Calculated properties

When Os on Mg's site in MgO (Fm-3m) (charge +3, spin 3/2, about Oh symmetry, nucleus: Mg with 6 O at 2.03 to 2.18 Å, 3.06 Å from the atom with the most spin, mean of 12 alike) is calculated with DD-PBE0 on HSE06 geometries, the e²qQ/h for ²⁵Mg is -3.25 MHz and the net spin within the atom's Voronoi cell is 0.002 electrons.
We ran r2SCAN+rVV10 on HfO2 in the tetragonal P42/nmc structure with La replacing 6.25% of the cations, charge-balanced by vacancies on 1.56% of the O sites (clamped to the polar phase's (001) plane at -2% biaxial strain, in its own lowest orientation, one quasi-random Hf30La2O63 cell) (remark: this method missed its lab check; the tetragonal cell is distorted, and is tetragonal only on average) and found that its relative energy with respect to the ferroelectric Pca2_1 film is 32.9 meV per formula unit.
We ran ωB97X-D3(BJ) on the initial complex of SiH3F with BH3 on the gas-phase ligand-exchange pathway to SiH4 + BH2F (singlet) and found that its B–F separation for the bond created by the reaction is 3.28 Å and its MBO(B–F) for the bond formed during the reaction is 0.00.
We ran LAK on r2SCAN geometries on an O atom (bonded to 2 In and 2 Zn; 3.59 Å from the defect) at an O vacancy (charge +2; the missing O was bonded to 3 In and 1 Zn; nearest metals In at 2.3 Å, In at 2.5 Å, In at 2.6 Å, In at 2.8 Å and Zn at 2.9 Å) in amorphous In-Zn-O with In:Zn = 2:1 (remark: such values missed their lab check; a learned potential made the glass; includes a lasting rearrangement of the glass) and found that its electric quadrupole coupling constant C_Q of the O-17 nucleus is -2.52 MHz.
When an intermediate of the gas-phase ligand exchange TaCp(CO)4 + AlH3 → TaH(CO)4 + AlH2Cp (singlet, with both the old and the new bonds) is calculated with PBE0-D3(BJ)//ωB97X-D3(BJ) (remark: not checked against measurements), the ΔH_298 with respect to the isolated reactants is 24.7 kJ/mol.
When Mg at the symmetric Σ11 (113)[1-10] tilt GB in face-centered cubic Rh (substituting for Rh, 1.19 solute atoms per nm²) is calculated with r2SCAN + Landauer transport (remark: this method missed its lab check on pure metals' clean boundaries; may not be converged), the increase in resistance-area product over the clean boundary is 0.066 fΩ m², the AR is 0.261 fΩ m², the average reflection probability R is 38.1 % and the specific Landauer conductance (per unit area) is 1.462 ×10¹⁵ S/m².
When an AlS monolayer with the GaSe structure on polar monolayer Ga2S3 with the α-In2Se3 structure (1×1 on 1×1 cells, the polar layer strained to fit, the polar layer's dipole away from GaSe-type AlS, which lies on its sixfold side) is calculated with optB86b-vdW (remark: not checked against measurements), the valence band offset (GaSe-type AlS's edge minus the polar layer's) is 0.464 eV, the valence band edge of GaSe-type AlS relative to the vacuum below the polar layer is -4.922 eV, the conduction band offset (GaSe-type AlS's edge minus the polar layer's) is 0.834 eV and the conduction band edge of GaSe-type AlS relative to the vacuum below the polar layer is -2.819 eV.
We ran DD-r2SCAN on P at the Si position complexed with Al at the Si position (P_Si–Al_Si) in N2OSi2 (Cmc2_1) (in its lowest form at each charge) (remark: not checked against measurements) and found that its defect relaxation volume for q = 0 is 1.5 Å³, its biaxial strain coefficient of the formation energy, (001) plane, tensile strain positive, charge state q = 0 is -34 meV/% and its dE_f/dε (uniaxial stress ∥ [100], tensile ε > 0, q = 0) is -23 meV/%.